NbLi (space group Pm$\bar{3}$m)
functional: PBEsol
energy of formation: 0.7 eV per atom